Calculated properties

[r²SCAN] MgCa4O5 (I4/m) (remark: doubtful): average electron effective mass = 0.61 m0
[GGA-PBEsol] rhombohedral Rb₂InBiI₆ (R3): average electron effective mass = 0.20 m0
[rMS-RPBEl] CsLaS2 (P63/mmc): average electron effective mass = 0.64 m0
[GGA-PBEsol] triclinic Rb₂InBiIBr₅ (P1): average electron effective mass = 0.28 m0
[TASK] cubic LiScNiSi (F4̄3m): average electron effective mass = 0.79 m0
[PBEsol+U] rhombohedral Pb₅STe₄ (R3m): average electron effective mass = 0.39 m0
[r²SCAN] Cd6S2SeTe3 (P3m1): average electron effective mass = 0.10 m0
[HSE] In7AlP8 (F-43m): average electron effective mass = 0.11 m0
[GGA-PBEsol] monoclinic CuAgSi₂N₂O₂ (Pm): average electron effective mass = 0.36 m0
[GGA-PBEsol] LiScPtSn (F-43m): average electron effective mass = 1.66 m0
[LDA] orthorhombic K₂OsO₂BrCl₃ (Fmm2) (remark: doubtful): average electron effective mass = 4.28 m0
[LDA] tetragonal BAl₄Sb₅ (I4̄) (remark: doubtful): average electron effective mass = 0.31 m0
[r²SCAN] orthorhombic Ba₂ZnAsP (Ima2): average electron effective mass = 0.49 m0
[HSE] rhombohedral BeMg₄SSe₄ (R3m): average electron effective mass = 0.22 m0
[HSE] rhombohedral YAlPAs (R3m): average electron effective mass = 1.45 m0
[GAM] monoclinic Ba₂Ca₂Ag₄AsP₃ (Cm) (remark: doubtful: the gap is so narrow that the bands may be inverted): average electron effective mass = 0.65 m0
[MS-PBEl] tetragonal AgInGeO₄ (I4̄): average electron effective mass = 0.27 m0
[HISS] monoclinic Pb₂Sn₂Se₃Te (Cm) (remark: doubtful): average electron effective mass = 0.15 m0
[HSE] NbIrSn (F-43m): average electron effective mass = 0.26 m0
[GGA-PBEsol] tetragonal GaAl₄N₅ (I4/m): average electron effective mass = 0.44 m0
[BLYP] orthorhombic Li₂CdSiSe₂Te₂ (Fmm2): average electron effective mass = 0.17 m0
[GGA-PBEsol] post-aragonite SrCO₃ (Pmmn) (remark: doubtful): average electron effective mass = 2.31 m0
[optB86b-vdW] tetragonal Mg₂AgInSe₄ (I4̄2m): average electron effective mass = 0.13 m0
[mTASK] rhombohedral Ba₃Bi₂Se₆ (R3̄m): average electron effective mass = 0.53 m0
[r²SCAN] monoclinic Sc₂SbAsSe₆ (Pm) (remark: doubtful): average electron effective mass = 0.80 m0
[WC] rhombohedral Rb₂AuH (R3̄m): average electron effective mass = 0.37 m0
[r²SCAN] tetragonal AuBiF₄ (I4₁/amd): average electron effective mass = 1.92 m0
[BLYP] monoclinic Na₂Pb₂Se₃ (C2/m) (remark: doubtful): average electron effective mass = 0.49 m0
[vdW-DF2] tetragonal CsRb₃Ca₄As₂Sb₂ (I4mm): average electron effective mass = 0.21 m0
[GGA-PBEsol] cubic TlTaF₆ (Fm3̄m) (remark: doubtful: two programs disagree under PBEsol): average electron effective mass = 3.38 m0
[HLE17] tetragonal Li₂Be₂PSb (P4mm): average electron effective mass = 0.69 m0
[mBJ] InHgF3 (Pm-3m): average electron effective mass = 0.99 m0